- α-quartz silicon(IV) oxide, nearest-neighbor S_O–F_i pair, in its lowest form at each charge: HSE06 (remark: the supercell may bias an open shell's anisotropy; it may have changed its form; not checked against measurements) Fermi level above EV at which the stable charge state changes between 0 and -1, with +2% biaxial strain in the (001) plane 3.666 eV